DFT results

| Formula | Space group | Theory | Remark | Formation energy [eV per atom] |
|---|---|---|---|---|
| HfNbRh₆ | P4/mmm | r2SCAN+SOC | - | -0.69 |
| ZnZrO₃ | Pnma | r2SCAN-L | doubtful: it includes the strain energy of another functional's geometry | -2.69 |
| Cu₂ZnCl₄ | P4̄2m | r2SCAN | - | -0.91 |
| BaIn₂PbO₆ | R3̄ | PBEsol | - | -1.68 |
| NaTlSeS2 | Cc | LDA | doubtful: it includes the strain energy of another functional's geometry | -0.45 |
| TiWSe2Te2 | P-6m2 | vdW-DF-cx | doubtful: it includes the strain energy of another functional's geometry | -0.51 |
| AuSnAs | R3m | r2SCAN | - | -0.02 |
| Ti₄NbS₅Se₅ | P3m1 | rVV10 | - | -1.20 |
| BaSrZnWO₆ | F4̄3m | LDA | - | -2.96 |
| CaGeTe2 | P4/mmm | r2SCAN+SOC | doubtful: it includes the strain energy of another functional's geometry | -0.89 |
| MoRu₅Al₄ | P4/mmm | revTPSS | - | -0.52 |
| CsKPdICl₃ | Pm | HSE06 | - | -1.47 |
| LaPdGeO | P4/nmm | AM05 | doubtful: it includes the strain energy of another functional's geometry | -1.50 |
| BTaO₄ | F4̄3m | SCAN | - | -2.78 |
| Rb₂NaLiBr₄ | P4mm | LDA | - | -1.98 |
| HfTi₂S₆ | P3̄1m | vdW-DF-C09 | - | -1.65 |
| Hg₅S₂Se₂Te | I4̄m2 | PET-OMat-S (machine-learned potential) | - | -0.15 |
| PdTe₂Se₃ | Pm | LDA | - | -0.20 |
| BeGaB | F4̄3m | SevenNet-l3i5 (machine-learned potential) | - | 0.06 |
| Na₂InAlSe₂S₂ | C2 | r2SCAN+SOC | - | -1.19 |
| In₂SnS | I4̄2d | r2SCAN | - | -0.30 |
| HfNi2Cu | I4/mmm | PBEsol | - | -0.37 |
| TaW₃ | Cmcm | vdW-DF-cx | - | -0.09 |
| Zr₂TiHfN₄ | P3m1 | PBEsol | - | -1.82 |